Simulation summary

With r²SCAN-D4//ωB97X-D3(BJ), we obtain for an intermediate formed when Mo(CH3)3F3 undergoes gas-phase ligand exchange with Al(CH3)3 to yield Mo(CH3)4F2 and Al(CH3)2F (singlet state, old and new bonds both present) (remark: not checked against measurements) an enthalpy at 298 K relative to the separated reactants of -82.0 kJ/mol. Calculations on the reactant complex of the gas-phase reaction Hf(CH3O)(MeCp)2(CH3) + Si(O)(OSiH3)2 → Hf(OSi(OSiH3)2(cyclo[C(CH3)CHCHCHCH]))(CH3O)(MeCp)(CH3) (singlet; second reactant: a molecular model of a silanone, which is an Si=O; surface modeled: silica) with r²SCAN-D4//ωB97X-D3(BJ) (remark: not checked against measurements) yield an enthalpy at 298 K relative to the separated reactants of -27.9 kJ/mol. With PBE0-D3(BJ)//ωB97X-D3(BJ), we obtain for the reactant complex (RC) of the oxidative addition RhH(PF3)3(g) + N2H4(g) → RhH(NH2)2(PF3)3(g) (multiplicity: singlet) (remark: not checked against measurements) an enthalpy at 298 K relative to the separated reactants of -74.2 kJ/mol. With ωB97M-V//ωB97X-D3(BJ), we obtain for the reactant complex (RC) for the ligand-exchange reaction WO2Cl2 + Al(C2H5)3 → WO2(C2H5)Cl + Al(C2H5)2Cl in the gas phase (multiplicity: singlet) (remark: not checked against measurements) an enthalpy at 298 K relative to the separated reactants of -65.1 kJ/mol. Calculations on an intermediate of the gas-phase insertion SiHCl3 + GeH2 → GeH3SiCl3 (singlet, with both the old and the new bonds, off the path) with r²SCAN-D4//ωB97X-D3(BJ) (remark: not checked against measurements) yield an enthalpy at 298 K relative to the separated reactants of -66.8 kJ/mol. With ωB97M-V//ωB97X-D3(BJ) (ωB97X-V for some structures), we obtain for the reactant complex of the gas-phase ligand exchange Mo(N(CH3)2)4 + AlCl3 → Mo(N(CH3)2)3Cl + Al(N(CH3)2)Cl2 (multiplicity: singlet) (remark: not checked against measurements; spin-contaminated) an enthalpy at 298 K relative to the separated reactants of -190.6 kJ/mol. With r²SCAN-D4//ωB97X-D3(BJ), we obtain for an intermediate of the gas-phase silylation Pt(acac)2 + SiH2Cl2 → Pt(SiHCl2)(acac) + Hacac (singlet, whose only reacting bonds are the old Pt-O and the new Pt-Si; Hacac: acetylacetone (enol), acac: acetylacetonate) (remark: not checked against measurements) an enthalpy at 298 K relative to the separated reactants of -78.2 kJ/mol. With ωB97M-V//ωB97X-D3(BJ), we obtain for the reactant complex (RC) of the oxidative addition PtCl2(CO)(g) + Cl2(g) → PtCl4(CO)(g) (multiplicity: singlet) (remark: not checked against measurements) an enthalpy at 298 K relative to the separated reactants of -75.5 kJ/mol. Calculations on an intermediate of the gas-phase ligand exchange Ni(CH2CHCH2)Cp + SiH2I2 → NiCpI + SiH2ICH2CHCH2 (singlet, whose only reacting bonds are the old Ni-C and the new Ni-I) with r²SCAN-D4//ωB97X-D3(BJ) (remark: not checked against measurements) yield an enthalpy at 298 K relative to the separated reactants of 15.0 kJ/mol. Calculations on the reactant complex (RC) for the ligand-exchange reaction GaH2(CH3) + AlH3 → GaH3 + AlH2(CH3) in the gas phase (multiplicity: singlet) with ωB97M-V//ωB97X-D3(BJ) (remark: not checked against measurements) yield an enthalpy at 298 K relative to the separated reactants of -121.1 kJ/mol. Calculations on the product complex of the gas-phase ligand exchange MoO2I2 + Al(N(CH3)2)3 → MoO2(N(CH3)2)I + Al(N(CH3)2)2I (multiplicity: singlet) with ωB97M-V//ωB97X-D3(BJ) (remark: not checked against measurements) yield an enthalpy at 298 K relative to the separated reactants of -219.6 kJ/mol. With PBE0-D3(BJ)//ωB97X-D3(BJ), we obtain for the reactant complex of the gas-phase abstraction Rh(MeCp)(chd) + O → Rh(cyclo[C(CH2)CHCHCHCH])(chd) + OH (triplet; chd: 1,3-cyclohexadiene) (remark: not checked against measurements) an enthalpy at 298 K relative to the separated reactants of -182.7 kJ/mol. Calculations on the pre-reactive complex in the gas-phase insertion reaction of AlH(CH3)2 with GeH2 to give Al(GeH3)(CH3)2 (multiplicity: singlet) with ωB97M-V//ωB97X-D3(BJ) (remark: not checked against measurements) yield an enthalpy at 298 K relative to the separated reactants of -115.7 kJ/mol. With PW6B95-D3(BJ)//ωB97X-D3(BJ), we obtain for the reactant complex of the gas-phase oxidative addition Ru(Me-amd)2(CO) + CH3CH2I → Ru(Me-amd)2(C2H5)I(CO) (singlet; Me-amd: N,N'-dimethylacetamidinate) (remark: not checked against measurements) an enthalpy at 298 K relative to the separated reactants of -66.8 kJ/mol. With PW6B95-D3(BJ)//ωB97X-D3(BJ), we obtain for the product complex of the gas-phase ligand exchange Sc(N(CH3)2)3 + Si2H6 → ScH(N(CH3)2)2 + CH3N(CH3)SiH2SiH3 (singlet) (remark: not checked against measurements) an enthalpy at 298 K relative to the separated reactants of -60.1 kJ/mol. Calculations on an intermediate in the gas-phase formation of Ir(SiH2Cl)Cl4 from IrCl3 and SiH2Cl2 via oxidative addition (triplet, with both the old and the new bonds, off the path) with PW6B95-D3(BJ)//ωB97X-D3(BJ) (remark: not checked against measurements; strong spin-orbit coupling is left out) yield an enthalpy at 298 K relative to the separated reactants of -41.1 kJ/mol. With ωB97M-V//ωB97X-D3(BJ), we obtain for the reactant complex (RC) of the protolysis WO2Cl2(g) + CH3CH2OH(g) → WO2(CH3CH2O)Cl(g) + HCl(g) (multiplicity: singlet) (remark: not checked against measurements) an enthalpy at 298 K relative to the separated reactants of -56.5 kJ/mol. With r²SCAN-D4//ωB97X-D3(BJ), we obtain for an intermediate of the gas-phase protolysis Ru(CH2CHCH2)2(cod) + HCl → Ru(CH2CHCH2)(cod)Cl + CH3CHCH2 (singlet, whose only reacting bonds are the old Ru-C and the new H-C; cod: 1,5-cyclooctadiene) (remark: not checked against measurements) an enthalpy at 298 K relative to the separated reactants of 60.8 kJ/mol. Calculations on the reactant complex of the gas-phase oxidative addition Rh(hfac)(CO) + SiH2Cl2 → Rh(SiH2Cl)(hfac)Cl(CO) (singlet; hfac: hexafluoroacetylacetonate) with PBE0-D3(BJ)//ωB97X-D3(BJ) (remark: not checked against measurements) yield an enthalpy at 298 K relative to the separated reactants of -92.2 kJ/mol. With PW6B95-D3(BJ)//ωB97X-D3(BJ), we obtain for the product-complex minimum on the gas-phase potential energy surface for the protolysis InF2I + HI → InFI2 + HF (multiplicity: singlet) (remark: not checked against measurements) an enthalpy at 298 K relative to the separated reactants of -138.5 kJ/mol. With PW6B95-D3(BJ)//ωB97X-D3(BJ), we obtain for the product complex of the gas-phase oxygen transfer IrCl3 + N2O → IrOCl3 + N2 (spin multiplicity 3) (remark: not checked against measurements; strong spin-orbit coupling is left out) an enthalpy at 298 K relative to the separated reactants of -119.3 kJ/mol. With PW6B95-D3(BJ)//ωB97X-D3(BJ), we obtain for the product complex for the gas-phase silylation reaction Al(CH3)3 + Si2Cl6 → Al(SiCl3)(CH3)2 + SiCl3CH3 (multiplicity: singlet) (remark: not checked against measurements) an enthalpy at 298 K relative to the separated reactants of -79.5 kJ/mol. With PW6B95-D3(BJ)//ωB97X-D3(BJ), we obtain for the product complex of the gas-phase protolysis Rh(CH2CHCHCH2)Cp + CH3CH2OH → Rh(CH2CHCHCH2)(CH3CH2O) + CpH (multiplicity: singlet) (remark: not checked against measurements) an enthalpy at 298 K relative to the separated reactants of 101.8 kJ/mol. Calculations on the reactant complex of the gas-phase abstraction Pt(MeCp)(CH3)3 + Br → Pt(MeCp)(CH2)(CH3)2 + HBr (2S+1 = 2) with r²SCAN-D4//ωB97X-D3(BJ) (remark: not checked against measurements) yield an enthalpy at 298 K relative to the separated reactants of -104.8 kJ/mol.